Within DFT-r2SCAN, ordered Mo0.5W0.5CrNi [#51] ((2,2) superlattice) is found to have a mean bond length at the Mo site for 16-fold coordination of 2.801 Å.